First-principles data

compound; case; theory; remark; increase in Gibbs energy at 25 °C across the pair of points setting the barrier in ωB97M-V [kJ/mol]
the aqueous cleavage of the Si-Si bond of SiH(OH)-SiH2 in the ring SiH(OH)(SiH2)4 (a cluster model of amorphous silicon) by water; 3 further explicit waters, in pure water, direct path with no adduct; B3LYP-D4/C-PCM; this method missed its lab check; 99.4